Task: estimate the r2SCAN+rVV10 result for CuCoMnTe3 (P21/m).
Answer: computed band gap including spin-orbit coupling 0.00 eV

Q: What does DFT-r2SCAN give for K3Y3TcO8 (R-3m)?
A: The volume is 16.2 Å3/atom.

Q: What does DFT-r2SCAN give for La3Pt7Si4 (C2/m)?
A: The λ at the reflectance dip is 660 nm and the reflectivity at the bottom of the spectral dip is 45 %.

Task: estimate the r2SCAN+rVV10 result for C10H15NO2S (P21).
Answer: electron effective mass along the b axis 16 m_e and effective electron mass in the c direction 24 m_e